1. Ca₃HgO in Pm3̄m: PET-OMat-S (machine-learned potential) (remark: without LO-TO splitting) highest zone-center phonon frequency 269 cm⁻¹
2. Au6Pt5 in Immm: MACE-MPA-0 (machine-learned potential) (remark: doubtful: it relaxed to a cell whose proportions differ from the given one's by over 8%; without LO-TO splitting) highest zone-center phonon frequency 147 cm⁻¹
3. Ni₂Si in Fm3̄m: optB86b-vdW (remark: without LO-TO splitting) highest zone-center phonon frequency 393 cm⁻¹
4. Sr2CaPBi in P4/mmm: PBEsol (remark: without LO-TO splitting) highest zone-center phonon frequency 345 cm⁻¹
5. LaSn₂TaO₆ in Fm3̄m: SevenNet-0 (machine-learned potential) (remark: without LO-TO splitting) highest zone-center phonon frequency 801 cm⁻¹
6. In4AgAl3 in P4/mmm: PET-MAD-S 1.6 (machine-learned potential) (remark: without LO-TO splitting) highest zone-center phonon frequency 218 cm⁻¹
7. TiTaO₄ in P2₁/c: MACE-MPA-0 (machine-learned potential) (remark: without LO-TO splitting) highest zone-center phonon frequency 639 cm⁻¹
8. Mg₃Cd₂BeSe₆ in P3m1: PET-OMat-S (machine-learned potential) (remark: without LO-TO splitting) highest zone-center phonon frequency 506 cm⁻¹